DFT results

When a substrate-free layer, 0.57 nm thick, parallel to the (110) plane of Al$_2$Cu [I4/mcm, tetragonal] ([001] transport at 300 K, 5-atomic-layer slab with two Al-terminated surfaces, each cleaved 1.35 Å above the underlying Al layer, top side carrying an ordered N adlayer of 4.9 × 10¹⁴ atoms/cm², from projections onto atom-centered spheres) is calculated with DFT-r2SCAN, the ballistic conductance fraction on the N adatoms is 11.5 %, the ballistic conductance projected onto layer 1 from the top (Al), normalised to the total is 15.8 %, the ballistic conductance projected onto layer 2 from the top (Al), normalised to the total is 4.6 %, the ballistic conductance projected onto layer 3 from the top (Cu), normalised to the total is 40.4 %, the ballistic conductance projected onto layer 4 from the top (Al), normalised to the total is 8.2 % and the ballistic conductance projected onto layer 5 from the top (Al), normalised to the total is 19.6 %. When C on O's site next to N on O's site in alpha-Al2O3 [R-3c] (charge +2, spin 1/2, about C1 symmetry, nucleus: C with 1 N at 1.41 Å, 1 O at 1.49 Å and 3 Al at 2.14 to 2.26 Å, part of the defect and with the most spin) is calculated with PBEsol on HSE06 geometries, the isotropic ¹³C hyperfine coupling constant is 70.1 MHz, the b(¹³C) (where A∥ = a + 2b) is 54.6 MHz and the local spin population from Voronoi analysis is 0.498 electrons. We ran optB88-vdW//rev-vdW-DF2 on hydrogen transfer from adsorbed CH$_3$ to the Si-terminated (10-11) surface of hexagonal MoSi$_2$ to form adsorbed CH$_2$ (remark: the same calculation in rev-vdW-DF2 missed its lab check) and found that its forward activation barrier from the adsorbed reactant is 0.93 eV. We ran r2SCAN-D4/SMD//B3LYP-D4 on hydrolytic Si–N scission by liquid H2O in a Si(OH)$_3$-NHSiF$_3$ cluster representing silicon nitride (3 additional explicit water molecules, pure water, associative mechanism) (remark: this method missed its lab check; ωB97M-V's Si-N barriers are far below those from measured etch rates) and found that its Δ‡G at 25 °C (greatest increase from the reactants or any preceding local minimum) is 70.1 kJ/mol and its log10(k$_{Eyring}$/s⁻¹) per bond at 25 °C in pure water is 0.5. When an In atom (bonded to 4 O and 1 H; to 5 O without the defect; 1.84 Å from the defect) at interstitial H (charge -1; as H on metal; nearest metals Ga at 1.8 Å, In at 1.8 Å, Zn at 2.5 Å, In at 2.8 Å and Ga at 2.8 Å) in In-Ga-Zn oxide (amorphous, 4:2:3 metal atomic ratio) is calculated with HSE06 on r2SCAN geometries (remark: such values missed their lab check, which had only other elements; a learned potential made the glass; usually not the lowest form at this charge), the ¹¹⁵In NQCC (C_Q) is 281 MHz. We ran r2SCAN+rVV10//rev-vdW-DF2 on the reaction C2H2* → 2 CH* on Ru(10-15) (remark: not checked against measurements) and found that its reaction energy at infinite separation of the adsorbed species is -0.45 eV. We ran r2SCAN+rVV10 on a free-standing (01-11) film of 6 cation layers cut from hexagonal (P-3m1) La2O3 (2×1 slab with NH$_3$ adsorbed on both sides, 1 per 55 Å² on each, indexed to a 3.9 × 3.9 × 6.1 Å cell) (remark: not checked against measurements; sensitive to the arrangement of H; the k-mesh can miss a band edge) and found that its ionization energy averaged over both surfaces is 4.80 eV, its average electron affinity (EA) of the top and bottom surfaces is 1.16 eV and its calculated energy band gap (counting any surface states) is 3.64 eV. We ran r2SCAN with HSE06 band edges on Ta$_{i}$ in monoclinic HfO$_2$ [P2$_1$/c, monoclinic] (remark: a lower state may be missing; an unsure finite-size correction) and found that its ZPL (h⁺ capture at q = +3) is 2.98 eV, its structural relaxation energy after a defect of charge +3 captures a hole is 1.04 eV, its mean phonon energy ħω for hole capture at q = +3 is 59 meV, its lower limit of the Huang-Rhys parameter for hole capture at q = +3 is 17.7, its classical barrier for nonradiative hole capture in charge state +3 is 0.90 eV and its emission FWHM at 300 K for hole capture in charge state +3 is 0.65 eV. We ran DFT-HSE06 on N on O's site in amorphous In-Ga-Zn oxide (In:Ga:Zn = 2:3:1) (at an O site originally bonded to Ga at 1.86 Å, Zn at 2.05 Å, In at 2.10 Å, In at 2.30 Å) (remark: a learned potential made the glass; not checked against measurements, and a related check on crystals missed; a single hole may be bound too weakly; one site in one model) and found that its donor level (+1/0) below E$_c$ is 0.26 eV, its acceptor level (0/−1) below E$_c$ is 1.31 eV, its donor level (+1/0) above E$_v$ is 2.26 eV and its acceptor level (0/−1) above E$_v$ is 1.21 eV. When Al$_{Ta}$ in TaAl$_3$ [I4/mmm, tetragonal] (D0_22 structure) is calculated with r2SCAN + defect scattering theory (remark: not checked against measurements; only the initial slope, as a whole at.% may add far less; may not be converged with the cell's size; spin-orbit coupling would change it), the Tr(Δρ$_0$)/(3c) (c → 0) is 178 μΩ cm per at.%, the dilute-limit defect resistivity per at.% for current along a is 197 μΩ cm per at.% and the specific residual resistivity along the c axis (dilute limit) is 139 μΩ cm per at.%. When the first TS on the Si–N cleavage pathway for water attack on the SiCN model cluster Si(NH$_2$)$_3$-NHCH$_3$ in aqueous solution (3 further explicit waters, in pure water, associative path; at this point: Si-O forms) is calculated with ωB97M-V/SMD//B3LYP-D4, the Wiberg bond index (WBI) for the Si-N bond to the departing group is 0.50, the charge of the central Si in Knizia's intrinsic atomic orbital scheme is 1.73 e, the q$_{IAO}$(leaving N) is -0.62 e and the Si-O Wiberg bond order (forming bond) is 0.15. We ran LDA on r2SCAN+rVV10 geometries on a free-standing (100) slab of tetragonal (P42/nmc) ZrO$_2$ with 8 cation layers (indexed using lattice constants 3.6 × 3.6 × 5.2 Å, double-sided O adsorption as peroxo species, +1 O per face per lateral cell of 37 Å²) (remark: not checked against measurements) and found that its parent bulk phase energy with the monoclinic (P21/c) bulk set to zero is 54.7 meV per cation.